Calculations on Cu diffusion in fcc Au (bulk) with DFT (PBEsol) (remark: the same calculation in r2SCAN missed its lab check) yield a migration barrier of the Cu_Au–V_Au complex of 0.64 eV.